crystal; functional; remark; P(CN = 4) for W [%]; P(CN = 5) for W [%]; P(CN = 6) for W [%]
amorphous oxide of indium and tungsten, metal atomic ratio 5:1; r²SCAN; "a learned potential made the glass; not checked against measurements"; 10; 38; 52